Calculations on an isolated pair of neutral Cl and Cd atoms (lowest electronic state found, relative to the separate atoms) with scalar-relativistic PBE0 (remark: not checked against measurements) yield an interaction potential at an internuclear distance of 0.7 Å of 520.3 eV, an interaction potential at an internuclear distance of 0.8 Å of 309.3 eV, an interaction potential at an internuclear distance of 0.9 Å of 188.9 eV, an interaction potential at an internuclear distance of 1 Å of 119.6 eV, an interaction potential at an internuclear distance of 1.1 Å of 77.94 eV and an interaction potential at an internuclear distance of 1.2 Å of 51.46 eV.

With HISS, we obtain for oxygen vacancy near the a-Al2O3/a-InGaZn4O7 interface (3.7 Å into the amorphous InGaZn4O7 from interface 1, at a site bonded to 1 In + 3 Zn) (remark: one site in one model; the glass itself may hold the carrier; not converged with the cell's size; a lower structure may be missing; the same calculation in HSE06 missed its lab check) a +2/0 CTL referenced to the VBM of amorphous InGaZn4O7 of 2.63 eV.

Calculations on a Ga atom (bonded to 4 O at 1.80 to 1.88 Å) in amorphous In-Ga oxide (In:Ga = 1:2) (defect-free, quenched sample 2) with r²SCAN (remark: such values missed their lab check; a learned potential made the glass; the sign means little, as η is near 1) yield a quadrupole interaction constant C_Q of the ⁷¹Ga nucleus of -12.1 MHz and an electric-field-gradient (EFG) asymmetry η of 0.91.

With transition-state theory on optB88-vdW//r2SCAN+rVV10, we obtain for HfCl4 adsorbed on a full inhibitor layer of thiophene (bound by thiophene → C4H4S*; 2.7 per nm²), less one molecule per cell, on bare W(110) (1.48 nm² cell) (remark: not checked against measurements; with estimated vibrations) an activation energy for molecular desorption from the Arrhenius equation at 250 °C of 2.23 eV, a decadic logarithm of the molecular desorption rate constant in s⁻¹ at 150 °C of -8.3, a decadic logarithm of the molecular desorption rate constant in s⁻¹ at 250 °C of -3.2 and a decadic logarithm of the molecular desorption rate constant in s⁻¹ at 350 °C of 0.3.

Calculations on the reaction B-O + H2 → B-H + H-O of one molecule with one B-O bond in Si28B6P4O75 glass (a borophosphosilicate with Si, B and P in the atomic proportions 14:3:2) (at one 1.35 Å bond picked for a low transition state, with the attacked B bonded to 3 O, and the leaving O to 1 B and 1 Si at an angle of 134° to the bond, with the molecule beside it, before it reacts) with r2SCAN+rVV10 (remark: the glass is a bond-switching model) yield a Bader atomic charge Q of the attacked boron centre of 2.44 e, a q_Bader(leaving O) of -1.61 e, a QTAIM charge of the molecule's attacking H atom of -0.08 e and a Bader charge q(H) of the transferred atom of 0.09 e.

With HSE06 on r2SCAN+rVV10 geometries, we obtain for a vacant O site at the 180° domain wall lying in the (010) plane of the polar o-phase (Pca2₁) of HfO2 (with the tetragonal pattern kept and the polar layers in register, charge +2, defect at (0.25, 0.75, 0.25) of the non-polar parent's cell, 3-fold O site, one defect per 53 Å² of wall) (remark: not checked against measurements; uncorrected for its images' field, which can attract the wall) an energy difference between the two domains (absolute value) of 0.019 eV.

With transition-state theory on rev-vdW-DF2//r2SCAN+rVV10, we obtain for the reaction Si2H6 → SiH2(SiH3)* + H* (opening one of the surface's Si-Si bonds) on Si(100)-(2×1), with one H on each dimer atom (1.18 nm² cell, gas at 10 Pa) (remark: this method missed its lab check on sticking probabilities; with estimated vibrations) a log10 of the rate constant from the adsorbed state in s⁻¹ at 250 °C of -7.6.

With scalar-relativistic MP2, we obtain for the isolated neutral Si–Zr diatomic system (lowest electronic state found, head-on collision, by centre-of-mass energy) (remark: not checked against measurements) a turning-point distance for a collision energy of 1 eV of 1.769 angstrom, a turning-point distance for a collision energy of 3 eV of 1.688 angstrom, a turning-point distance for a collision energy of 10 eV of 1.517 angstrom, a turning-point distance for a collision energy of 30 eV of 1.293 angstrom, a turning-point distance for a collision energy of 100 eV of 1.022 angstrom and a turning-point distance for a collision energy of 300 eV of 0.755 angstrom.

With r²SCAN, we obtain for a Zn atom (bonded to 4 O and 1 H; to 5 O without the defect; 1.74 Å from the defect) at an O vacancy holding one H (charge -1; as H on metal; the missing O was bonded to 1 In, 1 Ga and 2 Zn; nearest metals Zn at 1.7 Å, Ga at 2.0 Å, Zn at 2.3 Å, In at 2.5 Å and Zn at 3.2 Å) in low-density a-InGaZnO4 model with ρ = 4.75 g·cm⁻³ (remark: not checked against measurements; a learned potential made the glass; it may ionize in a larger cell; metals trap two of the electrons, and in HSE06 such forms are almost never as stable as charge +1; without the cell's charged background, about 0.2 eV higher per unit of positive charge; with the core hole its sign may differ) a Zn 1s binding energy shift without final-state effects, relative to the Zn average in the defect-free film of -0.01 eV and an initial-state chemical shift of the Zn 1s XPS binding energy from the same atom's defect-free value of 0.41 eV.

With r2SCAN+rVV10, we obtain for one CO2 molecule in silicon (amorphous, hydrogenated, 10 at.% H, cell formula H12Si108) (at one cell's lowest site, centred 2.16 Å from the nearest atom of the undisturbed glass, closest contact C to H 2.29 Å, at rest) (remark: a learned potential made the glass; for the intact gas, which may also react with the glass) a highest harmonic normal-mode frequency of the gas species with the glass network fixed of 2390 cm^-1, a 2nd highest guest harmonic frequency in the frozen-host approximation of 1350 cm^-1, a 3rd highest harmonic vibrational wavenumber of the guest in the rigid glass of 600 cm^-1, a 4th highest harmonic normal-mode frequency of the gas species with the glass network fixed of 570 cm^-1, a 5th highest harmonic normal-mode frequency of the gas species with the glass network fixed of 170 cm^-1 and a 6th highest harmonic normal-mode frequency of the gas species with the glass network fixed of 160 cm^-1.

With r²SCAN, we obtain for a F-for-N substitution in alpha-gallium(III) nitride (charge +2, atom: N with 4 Ga at 1.89 to 1.97 Å, 3.2 Å from the defect) a QTAIM atomic charge of N in the ground state of -1.60 e and a change in N Bader charge relative to the perfect crystal of 0.01 e.

With optB88-vdW//rev-vdW-DF2, we obtain for CH2CHCH* decomposition to C2H2* + CH2* on an Si-terminated IrSi(011) slab with axes labelled so that b < a < c (remark: the same calculation in rev-vdW-DF2 missed its lab check) an activation energy from the adsorbed reactant of 1.57 eV.

With B2GP-PLYP-D3(BJ)//ωB97X-D3(BJ), we obtain for the gas-phase dissociative electron attachment e⁻ + nBuOH → nPr⁻ + CH2OH (parent molecule: 1-butanol) (remark: not checked against measurements) a thermodynamic threshold (T = 0 K) of 3.66 eV.

Calculations on a top Sn atom (originally bonded to 5 O) carrying 1 HCOO (the surface has 1 H on its O atoms) on bare rutile SnO2(110) (1.29 nm² cell) with r2SCAN+rVV10 (remark: sensitive to the slab's thickness) yield a Bader charge q of the tin atom of 2.61 e, a net Bader charge of all ligands of -0.66 e, a displacement of the Sn atom away from the surface of 0.11 angstrom, a shortest Sn–surface bond length of 2.05 angstrom and a number of surface bonds retained by the Sn atom of 5.

Calculations on the aqueous cleavage of the In-N bond of InCl2(H2O)-NH2 (a cluster model of InN) by HF (3 further explicit waters, etchant at 1 mol/L, a path on which the metal first binds the new group) with PBE0-D3(BJ)/SMD//B3LYP-D4 (remark: this method missed its lab check; the change with temperature is unreliable; the metal has fewer neighbors than in many solids, so may react far more easily than its film; the metal may hold too few waters; ωB97M-V's barriers on metals are below measured ones) yield a lg(k/s⁻¹) per bond from Eyring theory at 80 °C and c(etchant) = 1 mol/L of 4.3.

With r2SCAN+rVV10//rev-vdW-DF2, we obtain for Mo((CH3)3CN)2(N(CH3)2)2 adsorbed on Mo(110) (remark: the same calculation in rev-vdW-DF2 missed its lab check) an adsorption energy, with more negative values meaning stronger binding of -5.28 eV and a ΔE_form (ref. Mo(s), CH4(g), NH3(g), H2(g)) of 6.72 eV.

With r2SCAN on r2SCAN+rVV10 geometries, we obtain for a surface Ir atom (bonded to 9 Ir, and to Mo of the adsorbate; level with the adsorbate-free surface's top heavy atom) beside intact adsorbed MoOCl4 on clean Ir(111) surface (coverage 0.98 per nm²) (remark: partly dissociated, with a bond stretched by over 18%; at best metastable, as a reacted form is lower) a Q_Bader of Ir (ground state) of -0.20 e and a Q_Bader of Ir (final state, incl. core-hole charge) of -0.35 e.

Calculations on the gas-phase reaction GeH3(NHtBu) → GeH3(NH2) + Me2C=CH2 with r2SCAN-D4//PBE0-D3(BJ) (remark: not checked against measurements) yield a single-step enthalpy barrier at 298 K of 264.3 kJ/mol.

With RPBE, we obtain for Cl in an interstitial position in cubic rhodium aluminide (space group Pm-3m, cubic) (remark: not checked against measurements; may not be converged with the cell's size) a relative formation energy of Cl (most stable site = 0) under extreme Rh-rich conditions, at which a native defect forms at no energy cost of 3.90 eV, a relative formation energy of Cl (most stable site = 0) under extreme Al-rich conditions, at which a native defect forms at no energy cost of 3.88 eV and a formation energy relative to the most stable Cl site, at the midpoint of the chemical potential range of 3.14 eV.

Calculations on Ag substituting for Ni at the (110) twin boundary in MnP-type NiSi (one solute atom per 0.68 nm²) with RPBE (remark: not checked against measurements) yield an E_seg at the most stable segregation site, relative to a substitutional site in bulk NiSi (negative if bound) of -0.37 eV.

With HSE06, we obtain for an O atom (bonded to 2 Si at 1.65 to 1.66 Å with an angle of 138°; 2.3 Å from the defect's centre; 0.1 Å into the Si from the Si/SiO2 interface at the channel's upper face) at a Si dangling bond (backed by two Si and one O) with added Cl (charge 0; 0.2 Å into the Si from the Si/SiO2 interface at the channel's upper face) in a stack of HfO2/SiO2 on Si(001) (remark: one small model of the interface) an oxygen partial atomic charge (IAO scheme, ground state) of -0.89 e.

With r²SCAN, we obtain for an O atom (bonded to 4 Zn; 3.89 Å from the defect) at an O vacancy holding one H (charge -1; as H on metal; the missing O was bonded to 4 Zn; nearest metals Zn at 1.8 Å, Zn at 1.8 Å, Zn at 2.2 Å, Zn at 2.7 Å and Zn at 3.3 Å) in amorphous Ga-Zn-O with Ga:Zn = 1:5 (remark: not checked against measurements; a learned potential made the glass; metals trap two of the electrons, and in HSE06 such forms are almost never as stable as charge +1; without the cell's charged background, about 0.2 eV higher per unit of positive charge; with the core hole its sign may differ) an O 1s binding energy shift without final-state effects, relative to the O average in the defect-free film of 0.07 eV and an initial-state chemical shift of the O 1s XPS binding energy from the same atom's defect-free value of -0.08 eV.

With r2SCAN+rVV10, we obtain for the perovskite compound KTaO3 ((001) film at 0% biaxial strain, space group Pm-3m, pseudocubic axes a ≤ b) (remark: not checked against measurements) a unit-cell edge length a of 3.982 angstrom, a b of 3.982 angstrom, a cell parameter along the c axis of 3.982 angstrom, a volume per formula unit of 63.14 Å3 and an average M–X–M angle between connected octahedra of 180.0 degrees.

With r²SCAN, we obtain for an O interstitial in bixbyite indium(III) oxide (net spin 0 μB at charge +2 and 1 μB at charge +1, in a metastable form at charge +2) (remark: one charge would lose its carrier to a band) an offset ΔQ of the potential energy curve minima for charge states +2 and +1 of 6.03 amu^½ Å and a max. atomic displacement, +2/+1 of 0.95 angstrom.